PET-OMat-S (machine-learned potential) run on CuSn5 (Cmmm), lattice parameters set to AgSn5 values finished: min. optical phonon freq. at Γ (imag. as negative) = -69.27 cm⁻¹
DFT-LDA run on Ba2SrPbSe4 (P2/m) finished: min. optical phonon freq. at Γ (imag. as negative) = 47.42 cm⁻¹
rev-vdW-DF2 run on LiCu3 (Pm-3m) finished: min. optical phonon freq. at Γ (imag. as negative) = 168.5 cm⁻¹
DFT (PBEsol) run on Mo3IrAgAl3 (P3m1) finished: min. optical phonon freq. at Γ (imag. as negative) = 67.58 cm⁻¹, e-ph resistivity at 300 K (I ∥ ab) = 180.7 μΩ·cm, c-axis resistivity due to electron-phonon scattering at 300 K = 41.09 μΩ·cm, electron-phonon coupling strength λ = 0.583, conduction-electron mean free path at 300 K = 3.541 nm
PET-OMat-S (machine-learned potential) run on W3VC4 (P-6m2) finished: min. optical phonon freq. at Γ (imag. as negative) = 100.8 cm⁻¹
HSE06+D3(BJ) run on 1T-tantalum diselenide, [11-20] axis strained uniaxially by -0.8% finished: min. optical phonon freq. at Γ (imag. as negative) = 165.6 cm⁻¹
DFT (r2SCAN) run on VMoPd (P4/nmm) finished: min. optical phonon freq. at Γ (imag. as negative) = 98.56 cm⁻¹
Stillinger-Weber (force field) run on Cd4HgZnTe6 (P3m1) finished: min. optical phonon freq. at Γ (imag. as negative) = 22.27 cm⁻¹
DFT (r2SCAN) run on In3BPSb3 (R3m) finished: min. optical phonon freq. at Γ (imag. as negative) = 31.37 cm⁻¹
DFT (PBEsol) run on K2HfTaO6 (Fm-3m) finished: min. optical phonon freq. at Γ (imag. as negative) = 146.8 cm⁻¹
DFT (PBEsol) run on dicobalt silicide (Fm-3m) finished: min. optical phonon freq. at Γ (imag. as negative) = 244.4 cm⁻¹
WC run on Ba3Mg2Cu2P4 (P-3m1) finished: min. optical phonon freq. at Γ (imag. as negative) = 55.07 cm⁻¹
hybrid DFT (HSE06) run on Co2CdGe2 (P-3m1) finished: min. optical phonon freq. at Γ (imag. as negative) = 107.1 cm⁻¹
PET-OMat-S (machine-learned potential) run on Rh2O3(II)-type indium oxide, biaxial ε∥ = +3%, (010) plane finished: min. optical phonon freq. at Γ (imag. as negative) = 84.37 cm⁻¹
DFT (PBEsol) run on ordered AlAs0.75Sb0.25 (Pmm2), biaxial ε∥ = -0.5%, (001) plane finished: min. optical phonon freq. at Γ (imag. as negative) = 63.58 cm⁻¹, average κL at 300 K = 35.99 W/(m·K), isotropic average of the lattice thermal conductivity tensor at 300 K in the absence of isotopic disorder = 36.36 W/(m·K)
hybrid DFT (HSE06) run on VPd2Au (P4/mmm), +1.5% axial strain along [100] at fixed cross-section finished: min. optical phonon freq. at Γ (imag. as negative) = 70.89 cm⁻¹
DFT (r2SCAN) run on ordered Mg0.75Cd0.25O (Pmmm), [100] axis strained uniaxially by +0.75% finished: min. optical phonon freq. at Γ (imag. as negative) = 119.5 cm⁻¹, mean high-frequency relative permittivity = 3.577, polarization-averaged long-wavelength refractive index = 1.891
DFT (PBEsol) run on Mn2FeNi (Pmm2), external pressure of 6 GPa finished: min. optical phonon freq. at Γ (imag. as negative) = 153.4 cm⁻¹
AM05 run on MnHfF6 (Fm-3m) finished: min. optical phonon freq. at Γ (imag. as negative) = 48.52 cm⁻¹
MACE-MPA-0 (machine-learned potential) run on Hf2Au3 (P4/nmm), lattice parameters set to Ti2Au3 values finished: min. optical phonon freq. at Γ (imag. as negative) = 51.14 cm⁻¹
DFT (PBEsol) run on ZrSnO4 (I-4m2) finished: min. optical phonon freq. at Γ (imag. as negative) = 137.9 cm⁻¹, average κL at 300 K = 17.22 W/(m·K), lattice thermal conductivity perpendicular to the c axis at 300 K = 20.81 W/(m·K), isotropic average of the lattice thermal conductivity tensor at 300 K in the absence of isotopic disorder = 17.49 W/(m·K)
DFT (PBEsol) run on Li7TaO6 (R3), biaxially strained by +2.4% in the (0001) plane, cell otherwise fixed finished: min. optical phonon freq. at Γ (imag. as negative) = 162.2 cm⁻¹, mean high-frequency relative permittivity = 3.464, polarization-averaged long-wavelength refractive index = 1.861, Δn (ne − no) = 0.030
hybrid DFT (HSE06) run on ordered Ba0.5Sr0.5Cu2 (Immm) finished: min. optical phonon freq. at Γ (imag. as negative) = 53.79 cm⁻¹
MACE-MPA-0 (machine-learned potential) run on RuCoAl (Cmcm) finished: min. optical phonon freq. at Γ (imag. as negative) = -56.98 cm⁻¹
r2SCAN+D4 run on cadmium gallate (P-42m), biaxial ε∥ = +2.4%, (001) plane finished: min. optical phonon freq. at Γ (imag. as negative) = 90.56 cm⁻¹, mean high-frequency relative permittivity = 3.573, polarization-averaged long-wavelength refractive index = 1.890
DFT (PBEsol) run on wurtzite BeO (P63mc), +3.6% shear strain between [11-20] and [0001] finished: min. optical phonon freq. at Γ (imag. as negative) = 322.6 cm⁻¹, average κL at 300 K = 350.0 W/(m·K), lattice thermal conductivity perpendicular to the c axis at 300 K = 351.0 W/(m·K), c-axis phonon thermal conductivity κph at T = 300 K = 348.0 W/(m·K), isotropic average of the lattice thermal conductivity tensor at 300 K in the absence of isotopic disorder = 357.2 W/(m·K); vs experiment: unstrained BeO (P63mc): thermal conductivity = 2.5 W/(cm K) (approximate), thermal conductivity = 270 W/(m K) (substrate ceramic); unstrained BeO (bromellite, P63mc): thermal conductivity = 370 W/(m K) (in the basal plane)
SevenNet-0 (machine-learned potential) run on ordered Ta0.25Nb0.75 (P4/nmm) finished: min. optical phonon freq. at Γ (imag. as negative) = 29.92 cm⁻¹
DFT (r2SCAN) run on Ti4NbCo (P4/mmm), [001], [100] shear strain component = +4.5% finished: min. optical phonon freq. at Γ (imag. as negative) = 91.95 cm⁻¹
hybrid DFT (HSE06) run on In3GaP3As (Pm), external pressure of 6 GPa finished: min. optical phonon freq. at Γ (imag. as negative) = 52.81 cm⁻¹
DFT (PBEsol) run on La2BiO2 (I4/mmm), biaxial ε∥ = +0.8%, (001) plane finished: min. optical phonon freq. at Γ (imag. as negative) = 60.08 cm⁻¹
DFT (r2SCAN) run on In2Al3As2Sb3 (Imm2), on the lattice of In2Ga3As2Sb3 finished: min. optical phonon freq. at Γ (imag. as negative) = 40.58 cm⁻¹
DFT (r2SCAN) run on strontium plumbate (R-3), lattice parameters set to BaPbO3 values finished: min. optical phonon freq. at Γ (imag. as negative) = 88.97 cm⁻¹, mean high-frequency relative permittivity = 4.432, polarization-averaged long-wavelength refractive index = 2.105